At the PBEsol level, Sb$_{Se}$ (next to 4 Ca and 1 Sn) in Ca$_2$SnSe$_4$ (Pbam, no. 55) (1-in-16 replacement) shows a ΔE$_{sub}$ of 2.60 eV. According to WC, Ir$_{Mg}$ in cubic MgO$_2$ (1-in-8 replacement) (remark: doubtful: it includes the strain energy of another functional's geometry) has a ΔE$_{sub}$ of 5.98 eV. According to PBEsol, Tl$_{In}$ in Ir$_3$InB (R-3m, no. 166) (1-in-7 replacement) has a ΔE$_{sub}$ of 1.35 eV. At the rVV10 level, S substituting for Te in SbTeBr (P3m1) (1 in 9) shows a ΔE$_{sub}$ of -0.20 eV. According to SevenNet-0 (machine-learned potential), O$_{N}$ in TiZrCN (R3m, no. 160) (1-in-7 replacement) has a ΔE$_{sub}$ of -1.98 eV. At the HSE06 level, Cd$_{Tl}$ in Tl$_2$ZrBr$_6$ (R-3, no. 148) (1-in-8 replacement) (remark: doubtful: it includes the strain energy of another functional's geometry) shows a ΔE$_{sub}$ of 1.46 eV. At the BEEF-vdW level, Zn$_{Al}$ in Ni$_2$Cu$_3$Al$_3$ (P-62m, no. 189) (1-in-9 replacement) shows a ΔE$_{sub}$ of 0.73 eV. At the PBEsol level, Au substituting for Pt in SrMgHfPt2 (I-4m2) (1 in 10) shows a ΔE$_{sub}$ of 0.88 eV. According to TM, Sn$_{In}$ in Y$_6$RuIn$_2$ (P31m, no. 157) (1-in-6 replacement) (remark: doubtful: it includes the strain energy of another functional's geometry) has a ΔE$_{sub}$ of -1.04 eV. According to rVV10, As substituting for Se (site 7 of 8) in Ta2WMoSe8 (P1) (1 in 16) has a ΔE$_{sub}$ of 1.55 eV. According to r²SCAN+D3(BJ), I substituting for Se (next to 1 Cd and 3 Zn) in Cd3Zn2S2Se3 (Cm) (1 in 9) has a ΔE$_{sub}$ of 1.57 eV. At the r²SCAN+D3(BJ)+SOC level, In$_{Hg}$ in Na$_3$HgF$_6$ (R3, no. 146) (1-in-4 replacement) (remark: doubtful: it includes the strain energy of another functional's geometry) shows a ΔE$_{sub}$ of -6.75 eV. According to vdW-DF3-opt1, Cd substituting for Pd in L12 TiPd3 (Pm-3m) (1 in 24) (remark: doubtful: it includes the strain energy of another functional's geometry) has a ΔE$_{sub}$ of 1.57 eV. At the PBEsol level, Hg substituting for Cd in BaPt2Cd4 (P42/mnm) (1 in 16) shows a ΔE$_{sub}$ of 0.08 eV. According to r²SCAN, Sc$_{Zr}$ in ZrMo$_2$O$_8$ (C2/c, no. 15) (1-in-4 replacement) has a ΔE$_{sub}$ of 3.12 eV. At the r²SCAN+SOC level, Si$_{Al}$ (13-fold site) in Ti$_6$Pt$_7$Al$_{16}$ (Fm-3m, no. 225) (1-in-16 replacement) shows a ΔE$_{sub}$ of 1.27 eV. At the PET-OMAD-S (machine-learned potential) level, Li$_{Cu}$ in SrAu$_4$CuGa$_2$ (R-3m, no. 166) (1-in-4 replacement) shows a ΔE$_{sub}$ of -1.19 eV. According to PBEsol, As$_{S}$ in CuAlSTe (I2$_1$2$_1$2$_1$, no. 24) (1-in-8 replacement) has a ΔE$_{sub}$ of 1.64 eV. According to HSE06, Zn$_{Ag}$ in SrAg$_2$GaSn (I4mm, no. 107) (1-in-10 replacement) (remark: doubtful: it includes the strain energy of another functional's geometry) has a ΔE$_{sub}$ of -0.12 eV. According to PET-OMat-S (machine-learned potential), Mn substituting for Mg (next to 4 In and 8 Mg) in Mg6InAl (P4/mmm) (1 in 24) has a ΔE$_{sub}$ of 0.66 eV. At the r²SCAN level, Li$_{Pb}$ in rock-salt PbTe (Fm-3m, no. 225) (1-in-16 replacement) shows a ΔE$_{sub}$ of -0.27 eV. At the r²SCAN level, K substituting for Sr in SrGd2O4 (Fd-3m) (1 in 4) (remark: doubtful: it includes the strain energy of another functional's geometry) shows a ΔE$_{sub}$ of 4.66 eV. According to AM05, Co substituting for Cu in delafossite CuAlO2 (R-3m) (1 in 16) (remark: doubtful: it includes the strain energy of another functional's geometry) has a ΔE$_{sub}$ of 1.34 eV. At the r²SCAN level, Zn substituting for Ni (next to 4 Ni and 8 Pt) in NiPt (C2/m) (1 in 16) shows a ΔE$_{sub}$ of -0.82 eV.